Simulation summary

| Compound | Symmetry | System | Theory | Remark | ΔE_sub [eV] |
|---|---|---|---|---|---|
| ordered Si0.5Ge2.5N4 | Pm | germanium-site boron (site 3 of 5), 1/10 substitution | PET-OMat-S+D3(BJ) (machine-learned potential) | - | 0.1 |
| MoWSe2Te2 | P-6m2 | tungsten-site niobium, 1/4 substitution | rev-vdW-DF2 | - | -1.3 |
| ZrSnS4 | Imma | Se substituting for S (next to 1 Sn and 2 Zr), 1 in 16 | LDA | - | 0.4 |
| Sn2Si3C2Ge3 | P1 | tin-site indium (site 1 of 2), 1/6 substitution | r2SCAN | - | -0.2 |
| Pt2Sr | Fd-3m | platinum-site gold, 1/16 substitution | PBEsol | doubtful: it includes the strain energy of another functional's geometry | 0.4 |
| Zr2Hf2CN3 | R-3m | zirconium-site tantalum, 1/8 substitution | r2SCAN | - | 1.9 |
| Si2GeC | P63mc | carbon-site arsenic, 1/8 substitution | PBE | - | -0.5 |
| AlGaInN3 | Cm | indium-site zirconium (site 2 of 2), 1/6 substitution | PBE | - | -2.3 |
| zinc-blende InAs | F-43m | arsenic-site phosphorus, 1/16 substitution | PET-OMat-S+D3(BJ) (machine-learned potential) | - | 0.0 |
| Ge3Si5 | R3m | Bi substituting for Ge (site 2 of 3), 1 in 12 | WC | doubtful: it includes the strain energy of another functional's geometry | 1.5 |
| ordered Ga0.5Al1.5O3 | R3 | oxygen-site chlorine (site 1 of 2), 1/24 substitution | rSCAN | doubtful: it includes the strain energy of another functional's geometry | 8.2 |
| HfTi2N3 | P-3m1 | Zr substituting for Ti, 1 in 8 | PBEsol | - | 0.2 |
| CuAl2 | P-3m1 | copper-site cobalt, 1/9 substitution | TPSS | doubtful: it includes the strain energy of another functional's geometry | -0.3 |
| Si7C | P-43m | silicon-site nitrogen (next to 1 C), 1/28 substitution | PBEsol | - | -1.1 |
| CsICl2 | R-3m | iodine-site selenium, 1/8 substitution | PBE+D3(BJ) | doubtful: it includes the strain energy of another functional's geometry | 1.6 |
| HfSeS | P-3m1 | selenium-site iodine (site 1 of 2), 1/16 substitution | r²SCAN+D3(BJ) | - | 0.6 |
| TiZrHfN3 | P3m1 | titanium-site niobium, 1/4 substitution | rev-vdW-DF2 | doubtful: it includes the strain energy of another functional's geometry | 1.3 |
| proustite Ag3AsS3 | - | arsenic-site silicon, 1/4 substitution | PBE | doubtful: it includes the strain energy of another functional's geometry | 0.2 |
| GaIn3Sc2N6 | P4mm | scandium-site cadmium (site 1 of 2), 1/8 substitution | PET-OMat-S (machine-learned potential) | - | 5.3 |
| ordered Ga0.5Al0.5P | R3m | phosphorus-site sulfur (next to 3 Al and 1 P), 1/14 substitution | PBE | - | 0.3 |
| LiNbO3-type TaLiO3 | - | tantalum-site tungsten, 1/8 substitution | LDA | doubtful: it includes the strain energy of another functional's geometry | 3.4 |
| Ag2Y | I4/mmm | yttrium-site tantalum, 1/9 substitution | PBE | doubtful: it includes the strain energy of another functional's geometry | 2.9 |
| Ga3Mg | P63/mmc | magnesium-site cadmium, 1/6 substitution | PBEsol | - | 0.6 |
| Sn2TaS3Se3 | - | sulfur-site arsenic (site 1 of 3) in a sheet, 1/9 substitution | PBE | - | 1.5 |
| BiIn2Ag3O6 | C2/m | indium-site aluminum, 1/6 substitution | PBEsol | - | -3.1 |
| 6H-SiC | P63mc | silicon-site aluminum (site 3 of 3), 1/24 substitution | PBE | - | 1.6 |
| SnTi2CdO6 | R3 | tin-site vanadium, 1/4 substitution | PBEsol | - | -1.0 |
| Al3Ga2As4Sb | Cm | gallium-site zinc (next to 1 As and 3 Sb), 1/6 substitution | PET-MAD-S 1.6+D3(BJ) (machine-learned potential) | - | 0.4 |
| Ta4ZrC5 | R-3m | zirconium-site sodium, 1/4 substitution | PBE | - | 4.7 |
| NbC | F-43m | Ga substituting for Nb, 1 in 16 | PBE | - | 2.0 |
| half-Heusler PtYSb | - | antimony-site tin, 1/8 substitution | PBEsol | doubtful: it includes the strain energy of another functional's geometry | 0.4 |
| ordered WS0.25Se1.75 | P3m1 | tungsten-site vanadium (site 1 of 4), 1/12 substitution | PBE+D3(BJ) | - | -0.3 |